Calculated properties

## V2W (P-3m1, No. 164)
r2SCAN results
Drude plasma energy ħΩ_p: 6.08 eV
√⟨v_F²⟩: 4.23 ×10⁵ m/s
product of resistivity and mean free path: 6.28 ×10⁻¹⁶ Ω m²
lowest free-carrier plasma energy: 6.03 eV
Drude plasma energy (maximum over directions): 6.10 eV
best-axis ρλ: 6.19 ×10⁻¹⁶ Ω m²

## La2C2Se (C2/c, No. 15)
r2SCAN results
Drude plasma energy ħΩ_p: 1.85 eV
√⟨v_F²⟩: 3.30 ×10⁵ m/s
product of resistivity and mean free path: 51.7 ×10⁻¹⁶ Ω m²
lowest free-carrier plasma energy: 0.85 eV
Drude plasma energy (maximum over directions): 2.53 eV
best-axis ρλ: 31.3 ×10⁻¹⁶ Ω m²